DFT results

Q: What does r2SCAN+rVV10 give for a surface Cu atom (bonded to 9 Cu, and to C of the adsorbate; level with the adsorbate-free surface's top heavy atom; one of 3 alike) beside the adsorbed product of the step NMe2* → NMe* + CH3* (earlier: NMe2 is adsorbed alone) on uncovered (111) face of copper (coverage 1.14 per nm²) (remark: the product may have lower forms)?
A: The shortest bond length Cu-Cu is 2.48 Å, the longest bond length Cu-Cu is 2.55 Å and the bond length Cu-C (to the adsorbate) is 2.22 Å.